First-principles data

formula	system	method	shortest bond from adsorbate N to surface Ru [Å]	longest N-H bond length within the adsorbate [Å]	N-N bond length within the adsorbate [Å]
N2H4 adsorbed on Ru(0001) precovered with hexafluoroacetylacetonate at 1.3 per nm²	1.59 nm² cell, hfac: hexafluoroacetylacetonate	rev-vdW-DF2	2.16	1.04	1.47